First-principles data

Cr5Mo2 in I4/mmm; PET-OMat-S (machine-learned potential); elastic tensor component C44 81.73 GPa; Voigt-Reuss-Hill Poisson ratio ν_VRH 0.293; vL (polycrystal) 6.337 km/s; polycrystalline shear wave velocity 3.427 km/s; Debye temperature from elastic wave velocities 485.5 K
C3 Ti1 V3 in R3m; PET-MAD-S 1.6 (machine-learned potential); elastic tensor component C44 56.92 GPa; Voigt-Reuss-Hill Poisson ratio ν_VRH 0.287; vL (polycrystal) 7.855 km/s; polycrystalline shear wave velocity 4.296 km/s; Debye temperature from elastic wave velocities 658.4 K
Hf1 Pt8 in I4/mmm; GFN1-xTB (tight binding); elastic tensor component C44 17.91 GPa; Voigt-Reuss-Hill Poisson ratio ν_VRH 0.440; vL (polycrystal) 3.156 km/s; polycrystalline shear wave velocity 1.032 km/s; Debye temperature from elastic wave velocities 133.3 K
Pb2 Pt5 Sc1 in I4/mmm; PET-OMAD-S (machine-learned potential); elastic tensor component C44 19.95 GPa; Voigt-Reuss-Hill Poisson ratio ν_VRH 0.287; vL (polycrystal) 2.690 km/s; polycrystalline shear wave velocity 1.470 km/s; Debye temperature from elastic wave velocities 180.7 K